| formula | symmetry | theory | bulk modulus [GPa] |
|---|---|---|---|
| hexagonal AgAl₆CuLa₆Si₄ | P6̄2m | PET-MAD-S 1.6 (machine-learned potential) | 66 |